r²SCAN+rVV10 predicts that amorphous HfO2 with 6.7 OH per nm², after adsorbing 0.8 HCl per nm² (1.20 nm² cell) (remark: a rebuilt layer, which a real surface needn't reach; one patch of a glass that a learned potential made) has a shift of the vacuum level from the unmodified surface (against the potential deep in the slab) of 0.31 eV.

r²SCAN+rVV10 predicts that restructured a-SiO₂ with OH groups after adsorption of 2.8 HF molecules per nm² (1.45 nm² surface cell) (remark: a rebuilt layer, which a real surface needn't reach; one patch of a glass that a learned potential made) has a shift of the vacuum level from the unmodified surface (against the potential deep in the slab) of 0.71 eV.

RPBE//r²SCAN+rVV10 predicts that Si(100)-(2×1) passivated with one H per dimer atom, in which 3.4 H/nm² have been swapped for I (1.18 nm² surface cell) (remark: r2SCAN+rVV10 missed its lab check on level shifts) has a shift of the vacuum level from the unmodified surface (against the potential deep in the slab) of 0.47 eV.

rev-vdW-DF2//r²SCAN+rVV10 gives the initially clean α-Al₂O₃(0001) surface with 2.9 O atoms per nm² each replaced by 2 F (1.37 nm² surface cell) a shift of the vacuum level from the unmodified surface (against the potential deep in the slab) of 0.86 eV.